Simulation summary

Task: estimate the r²SCAN result for tetragonal GdCuAl3 [No. 107].
Answer: V/N 18 Å3/atom